Simulation summary

Si with an a-Hf0.8B0.2O1.9 overlayer
functional: dielectric-dependent PBE0
remark: a learned potential made the glass; this method failed its lab check
calculated Eg (insulator): 6.320 eV

4H-SiC with an a-Si0.7Ti0.3O2 overlayer
functional: dielectric-dependent PBE0
remark: a learned potential made the glass
calculated Eg (insulator): 7.212 eV

Si with an a-La0.9Y0.1O1.5 overlayer
functional: dielectric-dependent PBE0
remark: a learned potential made the glass; this method failed its lab check
calculated Eg (insulator): 5.125 eV

amorphous La1O1.09N0.27 on Si
functional: dielectric-dependent PBE0
remark: a learned potential made the glass; this method failed its lab check
calculated Eg (insulator): 3.208 eV

4H-SiC with an a-Ho2Ti2O7 overlayer
functional: dielectric-dependent PBE0
remark: a learned potential made the glass; 4f levels left out
calculated Eg (insulator): 5.207 eV

Si3Ge with an a-Ba0.7Ta0.3O1.45 overlayer
functional: dielectric-dependent PBE0
remark: a learned potential made the glass; this method failed its lab check
calculated Eg (insulator): 5.110 eV

amorphous B0.6Hf0.4O1.03N0.44 on 4H-SiC
functional: dielectric-dependent PBE0
remark: a learned potential made the glass
calculated Eg (insulator): 5.684 eV

Ge with an a-La0.9Hf0.1O0.94N0.4 overlayer
functional: dielectric-dependent PBE0
remark: a learned potential made the glass; this method failed its lab check
calculated Eg (insulator): 3.082 eV

amorphous Nb0.6Zr0.4O1.67N0.42 on 4H-SiC
functional: dielectric-dependent PBE0
remark: a learned potential made the glass
calculated Eg (insulator): 3.825 eV

GaN with an a-Al0.8Sc0.2O0.91N0.39 overlayer
functional: dielectric-dependent PBE0
remark: a learned potential made the glass
calculated Eg (insulator): 5.233 eV

4H-SiC with an a-Sc0.6Ga0.4O1.5 overlayer
functional: dielectric-dependent PBE0
remark: a learned potential made the glass
calculated Eg (insulator): 5.431 eV

4H-SiC with an a-Hf0.8Al0.2O1.63N0.18 overlayer
functional: dielectric-dependent PBE0
remark: a learned potential made the glass
calculated Eg (insulator): 5.390 eV

GaN with an a-Nb0.8Zr0.2O2.4 overlayer
functional: dielectric-dependent PBE0
remark: a learned potential made the glass
calculated Eg (insulator): 5.118 eV

SiGe3 with an a-Hf0.9P0.1O2.05 overlayer
functional: dielectric-dependent PBE0
remark: a learned potential made the glass; this method failed its lab check
calculated Eg (insulator): 6.398 eV

amorphous Hf0.6Sr0.4O1.6 on 4H-SiC
functional: dielectric-dependent PBE0
remark: a learned potential made the glass
calculated Eg (insulator): 5.918 eV

InGaAs2 with an a-Hf0.6Zr0.4O2 overlayer
functional: dielectric-dependent PBE0
remark: a learned potential made the glass; this method failed its lab check
calculated Eg (insulator): 5.797 eV

GaN with an a-Er0.6Si0.4O1.7 overlayer
functional: dielectric-dependent PBE0
remark: a learned potential made the glass; 4f levels left out
calculated Eg (insulator): 6.850 eV

GaN with an a-P0.8Y0.2O2.3 overlayer
functional: dielectric-dependent PBE0
remark: a learned potential made the glass
calculated Eg (insulator): 9.274 eV

amorphous SiO2 on SiGe3
functional: dielectric-dependent PBE0
remark: a learned potential made the glass; this method failed its lab check
calculated Eg (insulator): 9.830 eV

1L-WSe2 with an a-Hf0.9Al0.1O1.95 overlayer
functional: dielectric-dependent PBE0
remark: a learned potential made the glass; this method failed its lab check
calculated Eg (insulator): 6.067 eV

GaN with an a-Hf0.7Nb0.3O1.84N0.2 overlayer
functional: dielectric-dependent PBE0
remark: a learned potential made the glass
calculated Eg (insulator): 4.745 eV

amorphous Ti0.7Sc0.3O1.85 on GaN
functional: dielectric-dependent PBE0
remark: a learned potential made the glass
calculated Eg (insulator): 4.880 eV

AlGaAs2 with an a-SiO2 overlayer
functional: dielectric-dependent PBE0
remark: a learned potential made the glass; this method failed its lab check
calculated Eg (insulator): 9.830 eV

GaN with an a-Al0.9Ca0.1O1.45 overlayer
functional: dielectric-dependent PBE0
remark: a learned potential made the glass
calculated Eg (insulator): 7.079 eV